Calculated properties

Be2Zn2TeS3 in #6 by r²SCAN => energy of formation -0.90 eV per atom
molybdenum phosphide in #225 by PET-OMAD-S (machine-learned potential) => energy relative to the WC type structure 707.3 meV/atom
VMo2Mn in #216 by vdW-DF3-opt2 => shear modulus (Hill average) 117.1 GPa, Young's modulus (Hill average) 304.7 GPa, elastic constant C11 469.6 GPa, elastic constant C12 147.6 GPa, elastic constant C44 94.49 GPa, Poisson's ratio (Hill average) 0.301
V2Mn in I4/mmm by HISS => volume 11.9 Å³ per atom
YHf2B6 in #191 by WC => volume 10.4 Å³ per atom
LaRh2In3 in P6/mmm by HSEsol => calculated band gap 0.00 eV
FeNiP in #189 by HSE (remark: doubtful) => volume 11.8 Å³ per atom
TiIn in #51 by r²SCAN => density 7.063 g/cm³, mean distance to the nearest neighbour 2.899 Å, lattice constant a 4.898 Å, lattice constant b 3.017 Å, lattice constant c 5.177 Å, mean distance from the In site to its 12 nearest neighbours 3.012 Å